First-principles data

Calculations on Ti2Au2C(11-20) surface (space group R-3m) (10.6 Å thick film) with HSE (remark: doubtful: it includes the strain energy of another functional's geometry) yield a surface energy σ of 1.97 J/m2.